DFT results

formula & space group & system & theory & remark & result \\
\hline
Ru & No. 194 & vacancy-assisted Ca migration, replacing ruthenium, with a ruthenium-site vacancy as its partner & PBEsol on r2SCAN geometries & the same calculation in r2SCAN missed its lab check on differences between solutes & Q with thermal equilibrium vacancies 4.56 eV; activation energy for diffusion with a frozen-in vacancy concentration 1.52 eV \\
Si2 Ta1 & No. 180 & vacancy-assisted Zr migration, Ta-site species + V_Ta pair, chemical-potential range cut off by elemental precipitation or spontaneous vacancies, stability against other compounds not imposed & RPBE on r2SCAN geometries & the same calculation in r2SCAN missed its lab check; an upper bound; diffusion in real samples may be far faster & activation energy of diffusion with equilibrium vacancies, Ta-rich 8.27 eV; activation energy of diffusion with equilibrium vacancies, Si-rich 6.93 eV \\
Ni3 Si1 & No. 221 & vacancy-assisted Re migration, Ni-site species + V_Ni pair, chemical-potential range cut off by elemental precipitation or spontaneous vacancies, stability against other compounds not imposed & r²SCAN & this method missed its lab check; diffusion in real samples may be far faster & activation energy of diffusion with equilibrium vacancies, Ni-rich 2.58 eV; activation energy of diffusion with equilibrium vacancies, Si-rich 2.00 eV \\
Ta & Im-3m & Hf migration by the vacancy mechanism, on Ta's site, paired with a vacancy of Ta & RPBE on r2SCAN geometries & the same calculation in r2SCAN missed its lab check on differences between solutes & Q with thermal equilibrium vacancies 3.27 eV; activation energy for diffusion with a frozen-in vacancy concentration 0.32 eV \\
Mo1 P1 & No. 187 & vacancy-assisted vanadium migration, Mo-site species + V_Mo pair, chemical-potential range cut off by elemental precipitation or spontaneous vacancies, stability against other compounds not imposed & PBEsol on r2SCAN geometries & the same calculation in r2SCAN missed its lab check; diffusion in real samples may be far faster & activation energy of diffusion with equilibrium vacancies, Mo-rich 6.53 eV; activation energy of diffusion with equilibrium vacancies, P-rich 5.00 eV \\
Si3 Ti5 & No. 193 & vacancy-assisted Cd migration, Ti-site species + V_Ti pair, chemical-potential range cut off by elemental precipitation or spontaneous vacancies, stability against other compounds not imposed & optB86b-vdW on r2SCAN geometries & the same calculation in r2SCAN missed its lab check; an upper bound; diffusion in real samples may be far faster & activation energy of diffusion with equilibrium vacancies, Ti-rich 5.25 eV; activation energy of diffusion with equilibrium vacancies, Si-rich 4.01 eV \\
Ni1 Si1 & No. 62 & vacancy-assisted Os migration, Ni sublattice, paired with V_Ni, lattice parameters b < a < c, rich limits at the elemental references or the onset of spontaneous vacancy formation, other compounds not considered & optB86b-vdW on r2SCAN geometries & the same calculation in r2SCAN missed its lab check; diffusion in real samples may be far faster & activation energy of diffusion with equilibrium vacancies, Ni-rich 4.88 eV; activation energy of diffusion with equilibrium vacancies, Si-rich 3.90 eV \\
Al3 Ru2 & No. 139 & vacancy-assisted Ge migration, starting pair Ge_Ru–V_Ru, lowest pair with Ge at Al's site, elemental or spontaneous-vacancy rich limits, no competing compounds & PBEsol on r2SCAN geometries & the same calculation in r2SCAN missed its lab check; an upper bound; diffusion in real samples may be far faster & activation energy of diffusion with equilibrium vacancies, Ru-rich 5.07 eV; activation energy of diffusion with equilibrium vacancies, Al-rich 3.39 eV \\
Al1 Sc1 & No. 221 & vacancy-assisted Ga migration, starting pair Ga_Sc–V_Sc, lowest pair with Ga at Al's site, elemental or spontaneous-vacancy rich limits, no competing compounds & r²SCAN & this method missed its lab check; the whole cell distorts, so it may depend on the cell's size; an upper bound; diffusion in real samples may be far faster & activation energy of diffusion with equilibrium vacancies, Sc-rich 2.16 eV; activation energy of diffusion with equilibrium vacancies, Al-rich 1.18 eV \\
Pd2Si & P-62m & Bi migration by the vacancy mechanism, on Pd's site, paired with a vacancy of Pd, rich limits set by the pure elements or spontaneous vacancies, ignoring other compounds & optB86b-vdW on r2SCAN geometries & the same calculation in r2SCAN missed its lab check; diffusion in real samples may be far faster & activation energy of diffusion with equilibrium vacancies, Pd-rich 2.41 eV; activation energy of diffusion with equilibrium vacancies, Si-rich 1.40 eV \\
OsAl & Pm-3m & V migration by the vacancy mechanism, on Al's site, paired with a vacancy of Al, rich limits set by the pure elements or spontaneous vacancies, ignoring other compounds & r²SCAN & this method missed its lab check; a lower, disordered structure isn't counted; diffusion in real samples may be far faster & activation energy of diffusion with equilibrium vacancies, Os-rich 7.12 eV; activation energy of diffusion with equilibrium vacancies, Al-rich 8.01 eV \\
Al2 Cu1 & No. 140 & vacancy-assisted vanadium migration, Al-site species + V_Al pair, chemical-potential range cut off by elemental precipitation or spontaneous vacancies, stability against other compounds not imposed & r²SCAN & this method missed its lab check; an upper bound; diffusion in real samples may be far faster & activation energy of diffusion with equilibrium vacancies, Cu-rich 1.77 eV; activation energy of diffusion with equilibrium vacancies, Al-rich 2.01 eV \\
N1 V1 & No. 187 & vacancy-assisted Sn migration, N-site species + V_N pair, chemical-potential range cut off by elemental precipitation or spontaneous vacancies, stability against other compounds not imposed & optB86b-vdW on r2SCAN geometries & the same calculation in r2SCAN missed its lab check; a structure wasn't relaxed in its final electronic state; an upper bound; diffusion in real samples may be far faster & activation energy of diffusion with equilibrium vacancies, V-rich 4.02 eV; activation energy of diffusion with equilibrium vacancies, N-rich 6.75 eV \\
ZrB2 & P6/mmm & Sb migration by the vacancy mechanism, on Zr's site, paired with a vacancy of Zr, rich limits set by the pure elements or spontaneous vacancies, ignoring other compounds & r²SCAN & this method missed its lab check; may not be converged with the cell's size; an upper bound; diffusion in real samples may be far faster & activation energy of diffusion with equilibrium vacancies, Zr-rich 9.35 eV; activation energy of diffusion with equilibrium vacancies, B-rich 6.15 eV \\
C1 Mo1 & No. 187 & vacancy-assisted Bi migration, Mo-site species + V_Mo pair, chemical-potential range cut off by elemental precipitation or spontaneous vacancies, stability against other compounds not imposed & PBEsol on r2SCAN geometries & the same calculation in r2SCAN missed its lab check; diffusion in real samples may be far faster & activation energy of diffusion with equilibrium vacancies, Mo-rich 8.66 eV; activation energy of diffusion with equilibrium vacancies, C-rich 8.21 eV \\
Al1 Ni1 & No. 221 & vacancy-assisted Cd migration, Ni-site species + V_Ni pair, chemical-potential range cut off by elemental precipitation or spontaneous vacancies, stability against other compounds not imposed & PBEsol on r2SCAN geometries & the same calculation in r2SCAN missed its lab check; an upper bound; diffusion in real samples may be far faster & activation energy of diffusion with equilibrium vacancies, Ni-rich 3.65 eV; activation energy of diffusion with equilibrium vacancies, Al-rich 2.53 eV \\
C1 Nb1 & No. 225 & vacancy-assisted Hf migration, Nb-site species + V_Nb pair, chemical-potential range cut off by elemental precipitation or spontaneous vacancies, stability against other compounds not imposed & optB86b-vdW on r2SCAN geometries & the same calculation in r2SCAN missed its lab check; diffusion in real samples may be far faster & activation energy of diffusion with equilibrium vacancies, Nb-rich 8.80 eV; activation energy of diffusion with equilibrium vacancies, C-rich 8.68 eV \\
Ta2C & P-3m1 & Y migration by the vacancy mechanism, on Ta's site, paired with a vacancy of Ta, rich limits set by the pure elements or spontaneous vacancies, ignoring other compounds & PBEsol on r2SCAN geometries & the same calculation in r2SCAN missed its lab check; diffusion in real samples may be far faster & activation energy of diffusion with equilibrium vacancies, Ta-rich 8.66 eV; activation energy of diffusion with equilibrium vacancies, C-rich 7.66 eV \\
C1 Hf1 & No. 225 & vacancy-assisted In migration, C-site species + V_C pair, chemical-potential range cut off by elemental precipitation or spontaneous vacancies, stability against other compounds not imposed & RPBE on r2SCAN geometries & the same calculation in r2SCAN missed its lab check; diffusion in real samples may be far faster & activation energy of diffusion with equilibrium vacancies, Hf-rich 3.31 eV; activation energy of diffusion with equilibrium vacancies, C-rich 4.43 eV \\
Mo & No. 229 & vacancy-assisted Ir migration, replacing molybdenum, with a molybdenum-site vacancy as its partner & optB86b-vdW on r2SCAN geometries & the same calculation in r2SCAN missed its lab check on differences between solutes & Q with thermal equilibrium vacancies 3.49 eV; activation energy for diffusion with a frozen-in vacancy concentration 0.59 eV \\
C2 Si1 Ti3 & No. 194 & vacancy-assisted Mo migration, replacing silicon, with a silicon-site vacancy as its partner & PBEsol on r2SCAN geometries & the same calculation in r2SCAN missed its lab check; diffusion in real samples may be far faster & activation energy of diffusion with equilibrium vacancies, referenced to bulk Si 3.34 eV \\
Al1 C1 V2 & No. 194 & vacancy-assisted Ag migration, replacing aluminum, with an aluminum-site vacancy as its partner & RPBE on r2SCAN geometries & the same calculation in r2SCAN missed its lab check; diffusion in real samples may be far faster & activation energy of diffusion with equilibrium vacancies, referenced to bulk Al 3.45 eV \\
Al2 Au1 & No. 225 & vacancy-assisted Be migration, Al-site species + V_Al pair, chemical-potential range cut off by elemental precipitation or spontaneous vacancies, stability against other compounds not imposed & PBEsol on r2SCAN geometries & the same calculation in r2SCAN missed its lab check; diffusion in real samples may be far faster & activation energy of diffusion with equilibrium vacancies, Au-rich 2.35 eV; activation energy of diffusion with equilibrium vacancies, Al-rich 3.03 eV \\
Ni1 Si2 & No. 225 & vacancy-assisted Sn migration, Si-site species + V_Si pair, chemical-potential range cut off by elemental precipitation or spontaneous vacancies, stability against other compounds not imposed & PBEsol on r2SCAN geometries & the same calculation in r2SCAN missed its lab check; an upper bound; diffusion in real samples may be far faster & activation energy of diffusion with equilibrium vacancies, Ni-rich 0.91 eV; activation energy of diffusion with equilibrium vacancies, Si-rich 1.58 eV \\
C1 Ta1 & No. 225 & vacancy-assisted Fe migration, Ta-site species + V_Ta pair, chemical-potential range cut off by elemental precipitation or spontaneous vacancies, stability against other compounds not imposed & optB86b-vdW on r2SCAN geometries & the same calculation in r2SCAN missed its lab check; diffusion in real samples may be far faster & activation energy of diffusion with equilibrium vacancies, Ta-rich 7.44 eV; activation energy of diffusion with equilibrium vacancies, C-rich 6.84 eV \\
Zr & No. 194 & vacancy-assisted Zn migration, replacing zirconium, with a zirconium-site vacancy as its partner & optB86b-vdW on r2SCAN geometries & the same calculation in r2SCAN missed its lab check on differences between solutes & Q with thermal equilibrium vacancies 2.96 eV; activation energy for diffusion with a frozen-in vacancy concentration 0.80 eV \\
Al2 Pt1 & No. 225 & vacancy-assisted W migration, Al-site species + V_Al pair, chemical-potential range cut off by elemental precipitation or spontaneous vacancies, stability against other compounds not imposed & PBEsol on r2SCAN geometries & the same calculation in r2SCAN missed its lab check; diffusion in real samples may be far faster & activation energy of diffusion with equilibrium vacancies, Pt-rich 2.80 eV; activation energy of diffusion with equilibrium vacancies, Al-rich 4.10 eV \\
C1 N1 Ti2 & No. 141 & vacancy-assisted Nb migration, alloy with ordered site occupancy, diffusing atom at a Ti lattice site, forming a pair with a missing Ti atom & RPBE on r2SCAN geometries & the same calculation in r2SCAN missed its lab check; diffusion in real samples may be far faster & activation energy of diffusion with equilibrium vacancies, referenced to bulk Ti 9.50 eV \\
Si1 Ti1 & No. 62 & vacancy-assisted Zr migration, Ti-site substitution plus Ti vacancy, b < c < a cell convention, element-rich limits at the elemental phases or spontaneous vacancy onset, ignoring other compounds & PBEsol on r2SCAN geometries & the same calculation in r2SCAN missed its lab check; diffusion in real samples may be far faster & activation energy of diffusion with equilibrium vacancies, Ti-rich 6.92 eV; activation energy of diffusion with equilibrium vacancies, Si-rich 5.21 eV \\
C1 Zr1 & No. 225 & vacancy-assisted Au migration, C-site species + V_C pair, chemical-potential range cut off by elemental precipitation or spontaneous vacancies, stability against other compounds not imposed & RPBE on r2SCAN geometries & the same calculation in r2SCAN missed its lab check; diffusion in real samples may be far faster & activation energy of diffusion with equilibrium vacancies, Zr-rich 3.11 eV; activation energy of diffusion with equilibrium vacancies, C-rich 3.99 eV \\
N3 Nb4 & No. 139 & vacancy-assisted La migration, Nb-site species + V_Nb pair, chemical-potential range cut off by elemental precipitation or spontaneous vacancies, stability against other compounds not imposed & RPBE on r2SCAN geometries & the same calculation in r2SCAN missed its lab check; diffusion in real samples may be far faster & activation energy of diffusion with equilibrium vacancies, Nb-rich 4.37 eV; activation energy of diffusion with equilibrium vacancies, N-rich 3.00 eV \\
Ru1 Ti1 & No. 221 & vacancy-assisted Sn migration, Ru-site species + V_Ru pair, chemical-potential range cut off by elemental precipitation or spontaneous vacancies, stability against other compounds not imposed & PBEsol on r2SCAN geometries & the same calculation in r2SCAN missed its lab check; a structure wasn't relaxed in its final electronic state; an upper bound; diffusion in real samples may be far faster & activation energy of diffusion with equilibrium vacancies, Ru-rich 6.74 eV; activation energy of diffusion with equilibrium vacancies, Ti-rich 5.23 eV \\